Calculated properties

Within RPBE//r²SCAN+rVV10, the reaction Hf(CH3)* + F* + Al(CH3)3(g) → Hf(CH3)2* + AlF(CH3)2(g) at a top Hf atom (originally bonded to 6 F) on HfF4(-111) (surface unit cell of 1.78 nm²) (remark: not checked against measurements) is found to have an energy of reaction for ligand uptake of 0.42 eV.
Within r²SCAN+rVV10, wz-GaN:Mg,Sn with 16.7% Mg and 16.7% Sn as percentages of all cation sites (stress-free, Ga32Mg8Sn8N48 SQS supercell, one configuration, monodomain) (remark: this method missed its lab check) is found to have a piezoelectric tensor component d33 of 4.8 pm/V, a piezoelectric tensor component d31 of -2.3 pm/V, a piezoelectric tensor component d15 of -4.3 pm/V and a film piezoelectric modulus d33,f under substrate clamping, along c of 3.46 pm/V.
Within r2SCAN, a Ga atom (bonded to 5 O; 2.34 Å from the defect) at interstitial H (charge +1; as a hydroxyl; nearest metals Ga at 2.3 Å, Ga at 2.4 Å, Ga at 2.5 Å, Ga at 2.6 Å and Ga at 3.4 Å) in amorphous Ga-Zn-O with Ga:Zn = 5:1 (remark: such values missed their lab check; a learned potential made the glass; includes a lasting rearrangement of the glass) is found to have a ⁷¹Ga quadrupolar coupling constant C_Q of -14.0 MHz and a quadrupole asymmetry parameter η of 0.30.
the reaction Ti(CH3)Cl3* → Ti(CH2)Cl3* + H* on Al-terminated γ-TiAl(110) precovered with 8.8 CH3 per nm² (1.37 nm² cell) was studied in rev-vdW-DF2 (remark: this method missed its lab check on clean surfaces' barriers; the layer has a lower arrangement that the search missed; the surface itself rearranges; the search may have missed a lower arrangement of the layer; may include a further rebuilding of the surface; the layer is metastable; only an estimate, as no saddle converged), where its difference in gas-referenced transition-state energy between the covered and clean surfaces (covered − clean) equals 1.07 eV.
Within r²SCAN+rVV10 on rev-vdW-DF2 geometries, an ordered monolayer of the amine C10H6F17N (R-NH2 → RNH2*, R = 1H,1H,2H,2H-perfluorodecyl) on uncoated wurtzite-phase ZnO (10-10) (remark: this kind of calculation missed its lab check) is found to have a surface coverage that minimizes the energy per molecule (out of 1.99, 2.39 and 2.98) of 2.39 molecules/nm².
Within PBEsol on HSE06 geometries, the point defect Mn_{i} in Ge-I (at the measured lattice, charge +1, spin 2, about C3v symmetry, nucleus: Ge with 4 Ge at 2.45 to 2.53 Å and 1 Mn at 2.46 Å, 2.46 Å from the atom with the most spin) is found to have an integrated spin magnetization in the atom's Voronoi volume of 0.031 electrons.
the reaction Ta(HN(CH3)2)(N(CH3)2)2(NH)* → Ta(N(CH3)2)2(NH)* + HN(CH3)2* on N-terminated ε-TaN(10-11) was studied in optB88-vdW//rev-vdW-DF2 (remark: the same calculation in rev-vdW-DF2 missed its lab check), where its activation energy (Ea) relative to the adsorbed reactant state equals 0.40 eV.
the second transition state in the aqueous oxidation of the Si-Si bond of SiH2-SiH2 in the ring SiH2(SiH2)5 (a cluster model of amorphous silicon) by H2O2 (3 further explicit waters, etchant at 1 mol/L, multistep oxidation; at this point: Si-O forms, Si-Si breaks, O-O breaks and H transfer) was studied in ωB97M-V/SMD//B3LYP-D4, where its Si(central)–Si(leaving) Wiberg index equals 0.73, its intrinsic atomic orbital partial charge on the central silicon atom equals 0.60 e and its intrinsic atomic orbital (IAO) charge of the departing silicon equals 0.16 e.
Within r²SCAN ΔSCF, a Ga atom (neighbours O at 1.83, 1.85 and 1.90 Å; H at 1.65 Å; nearest metal Ga at 3.09 Å; 1.65 Å from the defect) at an O vacancy holding one H (charge +1; as H on metal; the missing O was bonded to 1 Ga and 2 Zn; nearest metals Ga at 1.8 Å, Zn at 1.9 Å, Zn at 2.4 Å, Zn at 3.3 Å and Zn at 3.6 Å) in amorphous Ga-Zn oxide (Ga:Zn = 1:5) (remark: not checked against measurements; a learned potential made the glass; without the cell's charged background, about 0.2 eV higher per unit of positive charge) is found to have a gallium 2p core-level binding energy minus its mean value in the film without defects of 0.44 eV.
An In atom (with a share of the trapped electrons; neighbours O at 2.11, 2.14, 2.29 and 2.30 Å; nearest metal Ga at 2.67 Å; 1.62 Å from the defect) at an O vacancy (charge 0; the missing O was bonded to 1 In, 1 Ga and 2 Zn; nearest metals Ga at 1.6 Å, In at 1.6 Å, Zn at 2.7 Å, Zn at 2.9 Å and Ga at 3.1 Å) in amorphous In-Ga-Zn oxide (In:Ga:Zn = 1:1:2) was studied in HSE06 ΔSCF on r²SCAN geometries (remark: not checked against measurements; a learned potential made the glass), where its indium 3d core-level binding energy minus its mean value in the film without defects equals -0.23 eV.
Within HSE06 ΔSCF, a Hf atom (bonded to 6 O at 1.92 to 2.24 Å; 2.4 Å from the defect's centre; 2.3 Å into the amorphous HfO2 from the SiO2/HfO2 interface nearest the channel's upper face) at an O vacancy (charge +2; 1.1 Å into the amorphous HfO2 from the SiO2/HfO2 interface nearest the channel's upper face) in a stack of HfO2/SiO2 (IL)/Si(001) (remark: atoms' shifts narrowly missed their lab check; one small model of the interface; includes a wider rearrangement of the stack; a final state kept from drawing electrons into an empty level; the frozen core made Hf's shifts 21% too large in test molecules) is found to have a ΔBE(Hf 4f) vs. the interior mean of defect-free amorphous HfO2 of 0.29 eV.
Within HSE06, the (F_{O} + Li_{Ga}) complex in beta-Ga2O3 (charge 0, spin 1/2, on the Ga site with 4 O at a mean 1.84 Å and the O site with 3 Ga at a mean 1.91 Å, about C1 symmetry, nucleus: F with 1 Li at 1.93 Å and 2 Ga at 2.02 to 2.03 Å, part of the defect, 3.01 Å from the atom with the most spin) is found to have an integrated spin magnetization in the atom's Voronoi volume of 0.001 electrons and a p-orbital spin population in the atom's PAW sphere of 0.001 electrons.